Calculated properties

PBE predicts that In3GaPSb3 (Pmm2) has a Θ_D (elastic) of 214.8 K. PET-OMat-S (machine-learned potential) predicts that TiCuAl (I4mm, #107) has a polycrystalline shear modulus in the Voigt-Reuss-Hill approximation of 60.35 GPa, a VRH-averaged elastic modulus E of 155.5 GPa, a C11 of 168.0 GPa, a C12 of 92.21 GPa, a C13 of 105.4 GPa and a C33 of 162.1 GPa. PBEsol gives GeSi₃ (Pmm2, #25) (P = 1 GPa) (remark: doubtful) an electron effective mass m* of 0.33 m₀. PBE predicts that Au2PbS3 (Cc) has a direction-averaged hole mass m_h (harmonic mean) of 0.386 m₀. r2SCAN gives Ni₂In₃ (P3̄m1, #164) ((112̄0) plane strained biaxially by +1.5%) a density of states N(E) averaged over approximately E_F ± 0.2 eV of 0.306 states/eV per atom. PBEsol gives an atomically thin sheet of NbTe₂ a density of states N(E) averaged over approximately E_F ± 0.2 eV of 1.132 states/eV per atom and an average in-plane Young's modulus Y_2D of 49.69 N/m. LDA gives Al₂PI (P6̄m2, #187) a computed VBM–CBM gap of 0.00 eV. PBE gives NaAlTe₂ (I4/mcm, #140) ((001) plane strained biaxially by -1%) a cell volume per atom of 29.7 Å3/atom. PET-MAD-S 1.6 (machine-learned potential) predicts that Ti2TaNbRu4 (P4/mmm) (+2.4% biaxial strain in the (001) plane, other dimensions held) has a strain energy of 20.28 meV per atom and an average in-plane normal stress (+ tensile, − compressive) of 8.661 GPa. HSE06@PBE predicts that Zn₂SSe (P3m1, #156) has a computed VBM–CBM gap of 2.48 eV. PBEsol gives Ti₂Si₃C₅ (P3m1, #156) (in the unit cell of Hf₂Si₃C₅) (remark: doubtful) an electron effective mass m* of 0.91 m₀. HSE06@PBE gives GeSnO₃ (Amm2, #38) a computed VBM–CBM gap of 2.04 eV. Experimentally, YSi (Cmcm) has a density of 4.515 g/cm³ (X-ray). PBE gives YSi (Pm3̄m, #221) a density ρ of 4.397 g/cc, an average nearest-neighbor distance of 3.062 angstrom, a length of lattice vector a of 3.535 angstrom and a minimum nearest-neighbour distance for Y of 3.062 angstrom. LDA gives InGaSeTe (R3m) (-1.5% biaxial strain in the (0001) plane) a computed minimum direct band gap of 0.611 eV. WC predicts that L21 Rh₂CuSn (+3.6% (001) biaxial strain, out-of-plane dimension fixed) has a density of states N(E) averaged over approximately E_F ± 0.2 eV of 0.429 states/eV per atom and a mean magnitude of the group velocity on the Fermi surface of 4.788 10⁵ m/s. PBE gives WMo (Cmmm, #65) (+2% (100) biaxial strain, out-of-plane dimension fixed) (remark: without LO-TO splitting) a highest-frequency Γ mode without LO–TO splitting of 214 cm⁻¹. r2SCAN+rVV10 predicts that Ga₅AlAs₆ (R3, #146) has a cell volume per atom of 22.5 Å3/atom. PET-OMat-S (machine-learned potential) predicts that DyPtBi (F4̄3m, #216) ((001) plane strained biaxially by -0.5%) has a strain energy of 0.593 meV per atom and an average in-plane normal stress (+ tensile, − compressive) of -0.748 GPa. HSEsol gives HfCl₃ (P6₃/mcm, #193) a computed VBM–CBM gap of 0.00 eV. HSE06@PBE gives MgHgS2 (R3m) (+3% biaxial strain in the (0001) plane, other dimensions held) a computed minimum direct band gap of 1.515 eV. r2SCAN gives Na₃Cr₂FeO₆ (C2/m, #12) a magnetization M of 0.00 Bohr magnetons per atom. Experimentally, HfO2 (phase not stated) has a density of 10.108 g/cm³ (X-ray diffraction). PBE gives anatase HfO2 (I41/amd) a density ρ of 8.108 g/cc, an average nearest-neighbor distance of 2.078 angstrom, a length of lattice vector a of 4.030 angstrom, a unit cell dimension c of 10.62 angstrom and a minimum nearest-neighbour distance for Hf of 2.078 angstrom. PW91 predicts that InGaCuO4 (R3m) (-2% uniaxial strain along [0001]) has a magnetization M of 0.14 Bohr magnetons per atom. PBEsol predicts that CdMnGeO₄ (Imma, #74) ((001) plane strained biaxially by -1.2%) has a longest O–X distance (X = first-shell neighbor) of 2.306 angstrom and an ε_zz (z normal to the (001) plane) of 1.315 %.